crystal  system  functional  d$_{min}$(O–Rh), adsorbate O to surface Rh [Å]  C-H bond length of the adsorbed species [Å]  C-O bond length of the adsorbed species [Å]
CH$_3$O/Rh(211) with 1.7 acac nm⁻² preadsorbed  1.78 nm² cell, acac: acetylacetonate  rev-vdW-DF2  2.06  1.10  1.43